the reaction Ir(acac)(CO)2* → Ir(CO)2* + acac* on Ir(111) precovered with 2.5 acac per nm², 1.61 nm² cell, acac: acetylacetonate; harmonic transition-state theory on rev-vdW-DF2 (remark: this method missed its lab check on clean surfaces' barriers; DFT didn't follow the whole path; may be too fast, as any rise to the separated fragments isn't counted); log₁₀ of the forward rate constant kf (s⁻¹) at 200 °C: 0.3; log₁₀ of the forward rate constant kf (s⁻¹) at 300 °C: 2.4; log₁₀ of the forward rate constant kf (s⁻¹) at 400 °C: 3.9; log10 γ (reaction probability per gas-phase collision with the surface, no blocking by the layer, 300 °C): -5.0
the reaction Al(CH3)3Br* → Al(CH3)2Br* + CH3* on Al-terminated γ-TiAl(110); harmonic transition-state theory on r2SCAN+rVV10//rev-vdW-DF2 (remark: the same calculation in rev-vdW-DF2 missed its lab check on barriers; the slab's lower magnetic state isn't used); log₁₀ of the forward rate constant kf (s⁻¹) at 200 °C: 4.8; log₁₀ of the forward rate constant kf (s⁻¹) at 300 °C: 6.0; log₁₀ of the forward rate constant kf (s⁻¹) at 400 °C: 6.8; log10 of the reverse rate coefficient in s⁻¹ per surface site at 300 °C, for unit coverages of the reacting species: 1.1
reaction CH2C(O)CHNCH* + O* → CH2C(O)CHNC* + OH* on the Cu(111) surface; harmonic transition-state theory on r2SCAN+rVV10//rev-vdW-DF2 (remark: the same calculation in rev-vdW-DF2 missed its lab check on barriers); lg(kf/s⁻¹) at 200 °C, site-normalised, unit coverages: 9.8; lg(kf/s⁻¹) at 300 °C, site-normalised, unit coverages: 10.4; lg(kf/s⁻¹) at 400 °C, site-normalised, unit coverages: 10.8; log10 of the reverse rate coefficient in s⁻¹ per surface site at 300 °C, for unit coverages of the reacting species: 4.8
reaction Mo(CH2CHCH2)Cp(CO)2* → Mo(CH2CHCH2)(CO)2* + (Cp)* on Mo(110) precovered with 1.7 (Cp) per nm², in-plane cell area 1.75 nm²; harmonic transition-state theory on rev-vdW-DF2 (remark: this method missed its lab check on clean surfaces' barriers; an adsorbed state may be short-lived; a lower path may have been missed; only an estimate, as no saddle converged; may be too fast, as any rise to the separated fragments isn't counted; DFT didn't follow the whole path); log₁₀ of the forward rate constant kf (s⁻¹) at 200 °C: -11.8; log₁₀ of the forward rate constant kf (s⁻¹) at 300 °C: -7.1; log₁₀ of the forward rate constant kf (s⁻¹) at 400 °C: -3.8